formula  symmetry  case  method  remark  result
cadmium(II) bromide  -  2D sheet, +2% uniaxial strain in its plane, at right angles to a shortest lattice vector, other dimensions held  DFT (LDA)  -  electron affinity 4.20 eV
NiTa<sub>7</sub>  I4/mmm, #139  at 4.5 GPa  EAM (force field)  -  volume 16.7 Å³ per atom
C<sub>4</sub>MnNS<sub>5</sub>  C2/c, #15  at 2 GPa  DFT (LDA)  -  theoretical band gap 1.02 eV
PtAuSe2  P2/m  -  DFT-PBEsol  -  density of states within about 0.2 eV of the Fermi level 0.267 states/eV per atom
BaCo2Si  P63/mmc  -3.6% biaxial strain in the (0001) plane  DFT (LDA)  -  density of states within about 0.2 eV of the Fermi level 1.112 states/eV per atom; largest spin moment on one atom 0.000 μB
CdHgMgSe<sub>3</sub>  C222<sub>1</sub>, #20  -  DFT-PBEsol  -  lowest optical phonon at the zone centre (negative if imaginary) 19.01 cm⁻¹
Ba<sub>6</sub>MgO<sub>2</sub>Pb  Fm-3m, #225  -1% biaxial strain in the (001) plane  DFT-r2SCAN  -  theoretical band gap 0.00 eV
BaYSe2H  P4/mmm  -  GLLB-SC  -  theoretical band gap 3.28 eV
C<sub>4</sub>H<sub>4</sub>AlI<sub>3</sub>N<sub>2</sub>  P-1, #2  -  rVV10  without LO-TO splitting  highest zone-center phonon frequency 3115 cm⁻¹
Lu<sub>2</sub>O<sub>5</sub>Pb<sub>2</sub>  P4/mmm, #123  on the lattice of Ba2Lu2O5  SOGGA  -  mean electron effective mass 0.24 electron masses
CdNiPdSc  P-43m, #215  -  DFT-PBEsol  -  formation energy -0.47 eV per atom
CaGe<sub>2</sub>O<sub>8</sub>Pb<sub>3</sub>  C2, #5  -1% uniaxial strain along [010]  r²SCAN+SOC  doubtful  hole mass (harmonic mean over directions) 2.064 m_e
Al<sub>4</sub>CuIr<sub>3</sub>  P2/m, #10  -  DFT-HSE06  -  theoretical band gap 0.00 eV
h-boron nitride  P6<sub>3</sub>/mmc, #194  +1.5% uniaxial strain along [1-100], other dimensions held  r²SCAN+rVV10  -  energy relative to the unstrained cell 5.454 meV/atom; uniaxial stress, positive in tension 13.43 GPa
K5AgO2Se  P4/mmm  -2% uniaxial strain along [001]  PET-OMat-S+D3(BJ) (machine-learned potential)  -  volume 27.9 Å³ per atom
NiAgCu2  P2/m  +1% biaxial strain in the (100) plane  SCAN  -  density of states within about 0.2 eV of the Fermi level 0.481 states/eV per atom; mean Fermi velocity 5.337 10⁵ m/s; energy relative to the unstrained cell 1.306 meV/atom; mean in-plane stress, positive in tension 2.536 GPa
Zr2NiGeSi  C2/m  -1.2% biaxial strain in the (001) plane  DFT-r2SCAN  -  density of states within about 0.2 eV of the Fermi level 0.535 states/eV per atom; energy relative to the unstrained cell 4.110 meV/atom; mean in-plane stress, positive in tension -3.588 GPa
C<sub>9</sub>H<sub>3</sub>Cl<sub>2</sub>NO<sub>2</sub>S  C2/c, #15  at 1.5 GPa  r²SCAN+D4  doubtful  hole mass (harmonic mean over directions) 4.378 m_e
Sc5Co4Sb  P4/mmm  no spin  DFT (LDA)  -  density of states within about 0.4 eV of the Fermi level 0.587 states/eV per atom
CuFe<sub>2</sub>Zr<sub>3</sub>  Cmmm, #65  +1% biaxial strain in the (001) plane  BEEF-vdW  -  density of states within about 0.2 eV of the Fermi level 0.684 states/eV per atom
RuNi2Cu2Al5  P4mm  -  vdW-DF-cx  -  volume 12.6 Å³ per atom
Cl<sub>5</sub>MoORb<sub>2</sub>  I4mm, #107  +2% biaxial strain in the (110) plane  PBEsol+U+SOC  -  net magnetic moment 0.11 μB per atom
GaInLu<sub>4</sub>N<sub>2</sub>  P-6m2, #187  -  DFT-r2SCAN  -  density 10.18 g/cm³; mean distance to the nearest neighbour 2.540 Å; lattice constant a 3.413 Å; lattice constant c 14.76 Å; mean distance from the Lu site to its 3 nearest neighbours 2.360 Å
Mg<sub>3</sub>Se<sub>2</sub>Te  Immm, #71  -  MS0  -  formation energy -1.15 eV per atom